{"formula": "amorphous SiO₂ surface model (OH coverage = 4.1 nm⁻²)", "case": "band of the symmetric Si-O stretch of OH bonded to Si (one mode per cell) at the reacting site before the step O-H* + (O)2Hf(NEtMe)2* → (O)3Hf(NEtMe)* + HNEtMe (earlier: Hf(NEtMe)4 binds at O-H and loses NEtMe as HNEtMe, then the grafted group loses NEtMe as HNEtMe to another O-H), 1.5 nm² cell", "xc": "rev-vdW-DF2", "remark": "one small patch, and a learned potential made the glass", "average interatomic distance in the bonds that stretch [Å]": 1.634}